| Crystal | Symmetry | Case | Method | Remark | Result |
|---|---|---|---|---|---|
| trigonal N3 Ti1 Zr2 | P3̄m1 | Hf(Zr) center, 25% Hf doping | PBEsol | - | DOS within ~0.4 eV of EF 0.355 states/eV per atom |
| orthorhombic Nb1 O8 Ti1 Zr2 | Pmmm | - | rSCAN | doubtful | DOS within ~0.4 eV of EF 0.249 states/eV per atom; near-EF spin polarization 40.90 % |
| monoclinic C4 Nb2 Ta1 Ti1 | P2/m | - | r2SCAN+D3(BJ)+SOC | - | DOS within ~0.4 eV of EF 0.324 states/eV per atom |
| TiNb3Al2C2 | P3m1 | neutral Nb interstitial, 32-atom cell | PBE | - | DOS within ~0.4 eV of EF 0.426 states/eV per atom |
| trigonal Pt1 Se4 Sn1 | P3̄m1 | In(Sn) center, 1 in every 4 substituted | optB88-vdW | - | DOS within ~0.4 eV of EF 0.207 states/eV per atom |
| monoclinic ordered W₀.₆Mo₀.₄N | Cm | Ta(W) center (site 3 of 3), 11.1% Ta doping | AM05 | - | DOS within ~0.4 eV of EF 0.506 states/eV per atom |
| Nb1 Se2 | - | P(Se) center in a sheet, doped with 7.14% phosphorus, biaxially strained in-plane by +0.5% | GFN1-xTB (tight binding) | - | DOS within ~0.4 eV of EF 0.950 states/eV per atom |
| Hf5NbC6 | P-3m1 | - | r2SCAN+D3(BJ) | - | DOS within ~0.4 eV of EF 0.186 states/eV per atom |
| tetragonal B2 Mo3 | P4/mbm | neutral V(Mo) center (6-fold site), supercell of 30 atoms | r2SCAN | - | DOS within ~0.4 eV of EF 0.474 states/eV per atom |
| rhombohedral C1 Ge3 Si4 | R3m | neutral Ge(Si) center (site 3 of 4), supercell of 32 atoms | GFN1-xTB (tight binding) | - | DOS within ~0.4 eV of EF 0.089 states/eV per atom |
| orthorhombic Al2 Cu1 | Immm | B(Al) center, 1 in every 18 substituted | PBEsol | - | DOS within ~0.4 eV of EF 0.319 states/eV per atom |
| monoclinic Ag3 Cu3 Sn2 | Pm | Cd(Ag) center (site 1 of 3), 8.33% Cd doping | PBE+D3(BJ) | - | DOS within ~0.4 eV of EF 0.252 states/eV per atom |
| hexagonal Mo1 Nb1 S2 Se2 | P6̄m2 | Cl(S) center, 1 in every 8 substituted | PBE+D3(BJ) | - | DOS within ~0.4 eV of EF 0.331 states/eV per atom |
| cubic Cr | Im3̄m | neutral Hᵢ center, supercell of 32 atoms | optB86b-vdW | - | DOS within ~0.4 eV of EF 0.818 states/eV per atom |
| PtSSe | C2/m | Sb substituting for Pt (next to 2 S and 4 Se), 8.33% Sb | PBE | - | DOS within ~0.4 eV of EF 0.204 states/eV per atom |
| tetragonal Fe1 K1 La1 O6 Ta1 | P4mm | N(O) center (site 1 of 4), 8.33% N doping | r2SCAN | not the ground state | DOS within ~0.4 eV of EF 0.111 states/eV per atom; near-EF spin polarization 42.37 %; net spin magnetic moment per cell 8.721 Bohr magnetons; highest spin moment of any atom 3.447 Bohr magnetons |